Computed values

DFT (r2SCAN) run on amorphous form of InGaZnO4, O atom (neighbours Ga at 1.85 Å (which has 4 O), Ga at 1.87 Å (3 O), Zn at 2.03 Å (4 O); 2.32 Å from the defect) at an O vacancy holding one H (charge -1; as H on metal; the missing O was bonded to 1 In, 1 Ga and 2 Zn; nearest metals Zn at 1.9 Å, Zn at 2.1 Å, In at 2.7 Å, Ga at 2.7 Å and Zn at 3.1 Å) (remark: such values missed their lab check; a learned potential made the glass; metals trap two of the electrons, and in HSE06 such forms are almost never as stable as charge +1) finished: quadrupole coupling C_Q of ¹⁷O = 5.68 MHz, field-gradient asymmetry η = 0.28